Mn substituting for Si at the coherent interface of C54 TiSi2(001) with O-terminated α-quartz SiO2(0001), most stable site, one solute atom per 0.59 nm², matched at 1:1 surface cells, rotated by 0.1°, SiO2 strained by -2.9% and -3.4%, with a the shortest axis and c the longest / r2SCAN meta-GGA (remark: an idealized interface, with no sites tried inside the SiO2) / shortest Mn–O interatomic distance involving the solute: 1.83 angstrom / shortest Mn–Si interatomic distance involving the solute: 2.36 angstrom / Bader charge of solute Mn: 0.76 e / Hirshfeld magnetic moment on the Mn solute atom: 3.30 μB / V_Voronoi of the Mn solute: 13.2 Å³